First-principles data

We ran r2SCAN meta-GGA on AgCNS in Pnnm (+1.5% biaxial strain in the (001) plane) and found that its E(ε) − E(0) is 0.863 meV/atom and its avg. in-plane stress (+ = tension) is 0.478 GPa.

When YPb₂SbO₆ in C2/m (+3% shear strain between [001] and [010]) is calculated with DFT-LDA, the E(ε) − E(0) is 2.395 meV/atom and the shear stress σ_s is 1.833 GPa.

When NaTaOCl₄ in C2 (-0.8% biaxial strain in the (100) plane) is calculated with rVV10, the E(ε) − E(0) is 1.173 meV/atom and the avg. in-plane stress (+ = tension) is -1.158 GPa.

When Sr₂RuAlO₆ in Fm3̄m (+1.5% biaxial strain in the (001) plane, other dimensions held) is calculated with MACE-MPA-0 (machine-learned potential) (remark: not the ground state), the E(ε) − E(0) is 5.667 meV/atom and the avg. in-plane stress (+ = tension) is 4.931 GPa.

We ran r2SCAN+D3(BJ) on K₂YBiS₄ in P2/m (+2.25% uniaxial strain along [100], other dimensions held) and found that its E(ε) − E(0) is 3.889 meV/atom and its stress along the uniaxial loading direction (positive for tension) is 2.085 GPa.

We ran r2SCAN meta-GGA on ZnTiN₂ in I4̄2d (+3.38% shear strain between [001] and [100]) and found that its E(ε) − E(0) is 3.743 meV/atom and its shear stress σ_s is 2.972 GPa.

When YPd in Cmcm (+2.4% uniaxial strain along [010], other dimensions held) is calculated with MEAM (force field), the E(ε) − E(0) is 7.924 meV/atom and the stress along the uniaxial loading direction (positive for tension) is 4.717 GPa.

We ran DFT (PBEsol) on Tl₂SiSe₃ in P1̄ (-2.4% biaxial strain in the (001) plane, other dimensions held) and found that its E(ε) − E(0) is 5.226 meV/atom and its avg. in-plane stress (+ = tension) is -1.369 GPa.

When corundum-type Ga₂O₃ (-1.2% biaxial strain in the (10-10) plane) is calculated with r2SCAN meta-GGA, the E(ε) − E(0) is 3.515 meV/atom and the avg. in-plane stress (+ = tension) is -4.913 GPa.

We ran rVV10 on GeSe in R3̄m (+2.4% shear strain between [1-100] and [11-20]) and found that its E(ε) − E(0) is 1.522 meV/atom and its shear stress σ_s is 0.796 GPa.

We ran PET-OMat-S (machine-learned potential) on Ta₄NiIr₇ in C2/m (-1% biaxial strain in the (001) plane) and found that its E(ε) − E(0) is 4.803 meV/atom and its avg. in-plane stress (+ = tension) is -5.177 GPa.

When half-Heusler TaPtGa (+1% uniaxial strain along [110]) is calculated with r2SCAN meta-GGA, the E(ε) − E(0) is 1.208 meV/atom and the stress along the uniaxial loading direction (positive for tension) is 2.186 GPa.

We ran rVV10 on ordered GaTe₀.₅Se₀.₅ in P6̄m2 (-1.2% uniaxial strain along [11-20]) and found that its E(ε) − E(0) is 0.866 meV/atom and its stress along the uniaxial loading direction (positive for tension) is -0.824 GPa.

We ran DFT-LDA on Sr₄HfPbO₈ in P2/m (+2.25% shear strain between [001] and [010]) and found that its E(ε) − E(0) is 1.532 meV/atom and its shear stress σ_s is 1.490 GPa.

When tetragonal SrC₂ in I4/mmm (+1% biaxial strain in the (100) plane, other dimensions held) is calculated with DFT (PBEsol), the E(ε) − E(0) is 1.672 meV/atom and the avg. in-plane stress (+ = tension) is 1.478 GPa.

We ran DFT (PBEsol) on β-HfMo₂O₈ (+2% biaxial strain in the (001) plane, other dimensions held) and found that its E(ε) − E(0) is 7.858 meV/atom and its avg. in-plane stress (+ = tension) is 4.682 GPa.

When bismuthinite (Bi₂S₃) (+1.2% shear strain between [010] and [100]) is calculated with r2SCAN+D3(BJ), the E(ε) − E(0) is 0.077 meV/atom and the shear stress σ_s is 0.082 GPa.

We ran DFT-LDA on Cd2HgZnSe3S in Pmm2 (+2.4% biaxial strain in the (001) plane, other dimensions held) and found that its E(ε) − E(0) is 10.93 meV/atom and its avg. in-plane stress (+ = tension) is 2.810 GPa.

When ordered Sn₀.₅Si₀.₅O₂ in I4̄ (+3% biaxial strain in the (001) plane) is calculated with GAM, the E(ε) − E(0) is 2.274 meV/atom and the avg. in-plane stress (+ = tension) is 0.906 GPa.

We ran MS0 on gamma-TeO₂ (-2.4% uniaxial strain along [100]) and found that its E(ε) − E(0) is 1.848 meV/atom and its stress along the uniaxial loading direction (positive for tension) is -1.272 GPa.

When ordered ZnSe₀.₇₅Te₀.₂₅ in Pmm2 (+1.8% shear strain between [100] and [001]) is calculated with r2SCAN+rVV10, the E(ε) − E(0) is 0.367 meV/atom and the shear stress σ_s is 0.275 GPa.

We ran PBEsol+D3 on Bi2O2Se in I4/mmm (-1.5% biaxial strain in the (110) plane) and found that its E(ε) − E(0) is 4.620 meV/atom and its avg. in-plane stress (+ = tension) is -2.810 GPa.

When 33R-SiC (-0.5% biaxial strain in the (11-20) plane) is calculated with Tersoff (force field), the E(ε) − E(0) is 0.877 meV/atom and the avg. in-plane stress (+ = tension) is -2.893 GPa.

When ordered Sc₀.₅In₀.₂₅Al₀.₂₅N in R3̄m (-1% uniaxial strain along [0001]) is calculated with DFT (PBEsol), the E(ε) − E(0) is 1.326 meV/atom and the stress along the uniaxial loading direction (positive for tension) is -3.846 GPa.